Computed values

RuSi (ruthenium monosilicide) (Pm3̄m), single additional Au atom, having replaced one Si by kick-out, that Si pushed off its site
functional: r2SCAN
magnetic moment of Au: 0 μB
relaxation volume: 30.3 Å³
shortest Au-Si distance: 2.60 Å
shortest Au-Ru distance: 2.68 Å